First-principles data

With DFT-LDA, we obtain for the (100) face of vanadium dioxide(R) (6.9 Å film) a net magnetization of 0.3 μB per atom.
Calculations on Co3Pt2Cu3Al8 [Pmm2] with LDA (VWN) yield a net magnetization of 0.0 μB per atom.